When the solute element Mn at the (100)-oriented free surface of cubic copper (Cu) (space group Fm-3m) (unreconstructed, with the step along [011], on the vicinal (9 -1 1) surface with terraces 11.4 Å wide, one Mn per 7.6 Å of step) is calculated with RPBE on rescaled PBEsol geometries (remark: not checked against measurements; the binding is too near zero to tell its sign), the step binding energy (most stable step site vs. most stable terrace site, positive if the step is favored) is 0.04 eV, the change in step line energy upon Mn segregation from the terrace to the step edge is -6 meV/Å, the log₁₀(θ_step/θ_terrace) for the most favorable step and terrace sites in the dilute Boltzmann limit at 25 °C is 0.8, the log₁₀(θ_step/θ_terrace) for the most favorable step and terrace sites in the dilute Boltzmann limit at 200 °C is 0.5 and the log₁₀(θ_step/θ_terrace) for the most favorable step and terrace sites in the dilute Boltzmann limit at 400 °C is 0.3.
We ran r2SCAN+rVV10 on rescaled PBEsol geometries on the solute element Cd at the (111)-oriented free surface of cubic nickel (Ni) (space group Fm-3m) (unreconstructed, with the A step (close-packed, with a square microfacet), on the vicinal (557) surface with terraces 12.0 Å wide, one Cd per 7.3 Å of step) (remark: not checked against measurements) and found that its step binding energy (most stable step site vs. most stable terrace site, positive if the step is favored) is 0.44 eV, its change in step line energy upon Cd segregation from the terrace to the step edge is -60 meV/Å, its log₁₀(θ_step/θ_terrace) for the most favorable step and terrace sites in the dilute Boltzmann limit at 25 °C is 7.4, its log₁₀(θ_step/θ_terrace) for the most favorable step and terrace sites in the dilute Boltzmann limit at 200 °C is 4.7 and its log₁₀(θ_step/θ_terrace) for the most favorable step and terrace sites in the dilute Boltzmann limit at 400 °C is 3.3.
We ran r2SCAN+rVV10 on rescaled PBEsol geometries on an atomic H adsorbate on the (111)-oriented surface of cubic platinum (Pt) (space group Fm-3m) (unreconstructed, with the A step (close-packed, with a square microfacet), on the vicinal (557) surface with terraces 13.6 Å wide, one H per 8.3 Å of step) (remark: not checked against measurements; a single point with large forces left, so relaxing it would change the energy) and found that its step binding energy (most stable step site vs. most stable terrace site, positive if the step is favored) is 0.16 eV, its change in step line energy upon H segregation from the terrace to the step edge is -19 meV/Å, its log₁₀(θ_step/θ_terrace) for the most favorable step and terrace sites in the dilute Boltzmann limit at 25 °C is 2.6, its log₁₀(θ_step/θ_terrace) for the most favorable step and terrace sites in the dilute Boltzmann limit at 200 °C is 1.7 and its log₁₀(θ_step/θ_terrace) for the most favorable step and terrace sites in the dilute Boltzmann limit at 400 °C is 1.2.
When an atomic O adsorbate on the (0001)-oriented surface of hexagonal elemental ruthenium (Ru) (space group P63/mmc) (unreconstructed, with the B step (close-packed, with a triangular microfacet), on the vicinal (01-19) surface with terraces 10.5 Å wide on average, between A and B steps in turn, one O per 8.1 Å of step) is calculated with GGA-PBEsol (remark: not checked against measurements), the step binding energy (most stable step site vs. most stable terrace site, positive if the step is favored) is 0.09 eV, the change in step line energy upon O segregation from the terrace to the step edge is -11 meV/Å, the log₁₀(θ_step/θ_terrace) for the most favorable step and terrace sites in the dilute Boltzmann limit at 25 °C is 1.5, the log₁₀(θ_step/θ_terrace) for the most favorable step and terrace sites in the dilute Boltzmann limit at 200 °C is 0.9 and the log₁₀(θ_step/θ_terrace) for the most favorable step and terrace sites in the dilute Boltzmann limit at 400 °C is 0.7.